First-principles data

| Formula | Space group | System | Theory | Result |
|---|---|---|---|---|
| Cu6NbVTe8 | P-42m | F_Te, 4n site at (0.25, 0.25, 0.37) | r²SCAN+rVV10 with HSE06 band edges | transition level above valence band (+1/0) 0.40 eV; transition level below conduction band (+1/0) 0.95 eV |
| CuMg2GaSe4 | I-42m | V_Cu | r²SCAN with HSE06 band edges | transition level above valence band (0/-1) 0.14 eV; transition level below conduction band (0/-1) 2.07 eV |